DFT results

Crystal & Space group & System & Functional & Remark & Result \\
\hline
rhombohedral Sb$_{2}$Te$_{3}$ & - & Sn$_\text{Te}$ defect, Wyckoff 6c, CN = 3 (Sb), d$_{avg}$ = 3.00 Å & DFT-HSE06 & a lower state may be missing; a further charge may be stable; this method missed its lab check & maximum stable charge state 0.00 e; q$_{min}$ (lowest stable charge state) -2 e \\
CN$_{4}$Si$_{2}$ & Aea2 & H$_\text{N}$ defect, Wyckoff 8b site, 1-fold coordinated by C, mean neighbour distance 1.21 Å & DFT-HSE06 & a further charge may be stable & maximum stable charge state 2 e \\